Calculated properties

Calculations on the TaN(101̄0) [P6̄m2]/monoclinic ZrO₂(110) interface with r2SCAN+rVV10 with HSE06 band edges (remark: this method failed a lab check: a barrier's change between two metals on one substrate) yield an electron barrier of 1.56 eV and a hole barrier of 3.64 eV. Calculations on a film of Pt(111) on NaTaO₃(120) with r2SCAN+rVV10 yield a spacing of 1.87 Å. Calculations on Pm-3m CsCl(110) on Pm-3m BaSnO3(110) with r2SCAN+rVV10 yield a work of separation of 0.842 J/m², a shortest distance across of 2.90 Å and an interface dipole of -1.73 eV. Calculations on the ScSi/Si(001) metal-semiconductor junction with r2SCAN with HSE06 band edges yield an electron barrier of 0.264 eV and a hole barrier of 0.855 eV. Calculations on ZrSSe on WS2 with r2SCAN+rVV10 yield a binding energy of 15.7 meV/Å², a spacing of 3.36 Å and an interface dipole of 0.0682 eV. Calculations on the trigonal La₂O₂Se(0001)/rhombohedral LaSb₅O₁₂(101̄1) interface with r2SCAN+rVV10 yield a work of separation of 0.702 J/m², a shortest distance across of 2.05 Å and an interface dipole of -2.03 eV. With r2SCAN+rVV10, we obtain for the rhombohedral AlF₃(101̄1)/hexagonal BN(0001) interface a work of separation of 0.159 J/m², a shortest distance across of 2.75 Å and an interface dipole of 0.152 eV. With DFT-r2SCAN, we obtain for Ti₃V₅C₃ [No. 123] a largest atomic moment of 1.07 μB, a magnetisation of 0.00 T, a size of the spin polarisation at Fermi level of 0.00 % and a lead of parallel spins over the best other order of -63 meV per magnetic atom. With r2SCAN+rVV10, we obtain for Fm-3m ZrC(100) on Fm-3m LuS(100) a work of separation of 1.39 J/m², a shortest distance across of 2.52 Å and a contact potential of 1.65 eV. Calculations on the trigonal Co₂AlSi₂(011̄1)/cubic NaBr(100) interface with r2SCAN+rVV10 yield a shortest distance across of 3.14 Å and an interface dipole of 0.720 eV. With DFT-HSE06, we obtain for ScAl7O12 [R-3] a theoretical band gap of 6.4 eV. Calculations on BiGaGe₇O₁₈ [No. 2] with DFT-HSE06 yield a theoretical band gap of 2.4 eV. Calculations on the cubic ZnS(110)/orthorhombic CsPbBr₃(010) interface with r2SCAN+rVV10 yield a work of separation of 0.472 J/m², a shortest distance across of 2.57 Å and an interface dipole of 0.266 eV. With r2SCAN+rVV10, we obtain for the hexagonal BN(0001)/α-SeO₂(100) interface a work of separation of 0.275 J/m², a shortest distance across of 2.62 Å and an interface dipole of -0.0605 eV. Calculations on orthorhombic PtF₄(010)/SnSe(100) [Pnma] with r2SCAN+rVV10 with HSE06 band edges yield a valence offset (film less substrate) of -2.51 eV and a conduction offset (film less substrate) of -0.188 eV. Calculations on 2L-ZrGeTe₄ with r2SCAN+rVV10 yield a normal stiffness of 40.7 GPa/nm, a shear stiffness of 23.8 GPa/nm and a gap between the layers' outermost nuclei of 0.617 Å. With DFT-r2SCAN, we obtain for TiTa2InB4 [Pmmm] a mass that the first step takes up as Al of 7.1 %. Calculations on Fm-3m Pt(110) on Pnma LaFeO3(100) with r2SCAN+rVV10 with HSE06 band edges (remark: this method failed a lab check: a barrier's change between two metals on one substrate) yield an electron barrier of 2.13 eV and a hole barrier of 1.52 eV. Calculations on cubic KCl(100)/rhombohedral RbSmSe₂(0001) with r2SCAN+rVV10 with HSE06 band edges (remark: 4f levels left out) yield a valence offset (film less substrate) of -4.04 eV and a conduction offset (film less substrate) of 0.0411 eV. Calculations on Cd₂In₃Sn₃O₁₂ [No. 146] with DFT-PBEsol yield a formation energy of -1.5 eV per atom. With r2SCAN+rVV10, we obtain for a MoTeSe/ZrS₂ heterobilayer a binding energy of 15.8 meV/Å², a spacing of 3.36 Å and an interface dipole of -0.113 eV. With DFT-r2SCAN, we obtain for Zr₆Hg₂O [No. 225] a mass that the first step takes up as Mg of 2.5 %. Calculations on a film of Mo(110) on Mo₂C(101) with r2SCAN+rVV10 yield a work of separation of 4.62 J/m², a work of adhesion (at most twice the metal's surface energy) of 4.62 J/m², a contact angle of 68.2 degrees and a spacing of 1.60 Å. With DFT-r2SCAN, we obtain for Ti₂Ta₅V₂Ge₃C₆ [No. 194] a volume of 12 Å³ per atom.